DFT results

Within r2SCAN+rVV10, the reaction SiH3* + H* → SiH2* + H2(g) (elimination from an adsorbed fragment; the group's H leaves with the other site's H) at two neighbouring top atoms (C-SiH3 and C-H) on H-terminated 4H-SiC(000-1) (except at the reaction site) (in-plane supercell area of 0.98 nm²) is found to have a zero-point correction to the activation barrier of -0.13 eV and a zero-point correction to the reaction energy (to the separated products) of -0.23 eV.

Within RPBE ΔSCF on r2SCAN+rVV10 geometries, a W atom (in Cl3W; bonded to 3 Cl, and to 3 W of the surface) of reacted WCl5 (split into Cl3W (on W) and 2 × Cl (on W)) on clean (110) surface of tungsten (at a coverage of 0.88/nm²) (remark: its lab check passed, but had no case like this; other products may be lower; less sure for a transition metal in a compound) is found to have a binding energy of the W 4f7/2 photoemission line (zero at the Fermi level, calibrated using one measured line) of 31.40 eV and a binding energy offset of the tungsten 4f7/2 photoemission peak from the substrate's own peak of 0.01 eV.